Simulation summary

* Ni4In6BiSb (space group Amm2): HSE06 hybrid DFT (remark: doubtful: it includes the strain energy of another functional's geometry) energy of mixing from Ni2In3Bi and Ni2In3Sb in the Fmm2 structure -2.446 meV/atom